r2SCAN+D3(BJ) gives PtSSe in P3m1 (uniaxially strained by -0.5% along [11$\bar{2}$0]) a calculated band gap E$_g$ of 0.2 eV. vdW-DF3-opt1 predicts that CsBrF$_6$ in R$\bar{3}$m (uniaxially strained by +3% along [0001]) has a calculated band gap E$_g$ of 4.1 eV. HISS predicts that Pt$_5$Pd in P4/mmm has a calculated band gap E$_g$ of 0.0 eV. r2SCAN predicts that Co2Pt2Ni3 in R3m has a calculated band gap E$_g$ of 0.0 eV. AM05 predicts that Zn4SSe3 in Amm2 (-1.5% uniaxial strain along [010]) has a calculated band gap E$_g$ of 1.5 eV. HSE12 predicts that Sn2ZrPbO6 in P4mm (at 2.5 GPa) has a calculated band gap E$_g$ of 3.0 eV. MS-B86bl predicts that chalcopyrite CuAlSe$_2$ in I$\bar{4}$2d (+3% (100) biaxial strain, out-of-plane dimension fixed) has a calculated band gap E$_g$ of 1.0 eV. Experimentally, unstrained CuAlSe2 (chalcopyrite, I-42d) has a band gap of 2.67 eV. HSE06 predicts that Pb$_7$SSe$_5$Te in R3m (uniaxially strained by +1.5% along [0001]) has a calculated band gap E$_g$ of 0.7 eV. mBEEF gives Ni2Si in Pnma a calculated band gap E$_g$ of 0.0 eV. Experimentally, it has a band gap of 0 eV (metallic, no gap). PBEsol predicts that BaSiO$_3$ in Pm$\bar{3}$m (cell parameters taken from SrSiO$_3$) has a calculated band gap E$_g$ of 2.8 eV. HSE06+D3(BJ) gives C$_2$H$_4$Sb$_4$ in P2$_1$/c (biaxial ε$_∥$ = +1%, (010) plane) a calculated band gap E$_g$ of 0.0 eV. HSE06 predicts that PdNiSi in P4/nmm has a calculated band gap E$_g$ of 0.0 eV. optB88-vdW predicts that V5W3Pd4 in I4mm (I4mm order with 50% unlike pairs) has a calculated band gap E$_g$ of 0.0 eV. TM gives NbMnC in P-62m (on the lattice of HfMnC) a calculated band gap E$_g$ of 0.0 eV. HSEsol gives Ti$_2$PtSiGe in I4/m a calculated band gap E$_g$ of 0.0 eV. HSE06 predicts that ordered Ga$_{0.4}$Al$_{0.6}$As$_{0.2}$Sb$_{0.8}$ in Cm (uniaxially strained by +1% along [010]) has a calculated band gap E$_g$ of 1.1 eV. rVV10 predicts that C$_3$I$_3$N$_3$ in R$\bar{3}$c has a calculated band gap E$_g$ of 2.3 eV. HSE06 gives Mo2VReS8 in Imm2 a calculated band gap E$_g$ of 1.1 eV. r2SCAN+rVV10 gives ordered Hg$_{0.25}$Cd$_{0.75}$Se$_{0.5}$Te$_{0.5}$ in R3m a calculated band gap E$_g$ of 0.2 eV. HSE06 predicts that Cr3Au in Pm-3n has a calculated band gap E$_g$ of 0.0 eV. HSE06+D3(BJ) gives NbSn$_2$Se$_2$S$_4$ in C2/m a calculated band gap E$_g$ of 0.0 eV. PBEsol+DMFT predicts that FePt$_2$Ga in I4/mmm (uniaxially strained by +1% along [001]) has a calculated band gap E$_g$ of 0.0 eV. PBEsol gives TiCoNiAl in P42/mmc a calculated band gap E$_g$ of 0.0 eV. PBEsol gives Ca$_2$TaO$_3$ in Immm (at p = 4 GPa) a calculated band gap E$_g$ of 0.0 eV.